## Mg4RhPt2Au [R-3m]
r2SCAN meta-GGA results
absolute value of the nuclear quadrupole coupling constant of gold: 30.1 MHz
frequency of the uppermost Au NQR line: 15.1 MHz

## VCrPd4 [P4/mmm]
r2SCAN meta-GGA results
absolute value of the nuclear quadrupole coupling constant of chromium: 1.00 MHz
frequency of the uppermost Cr NQR line: 0.502 MHz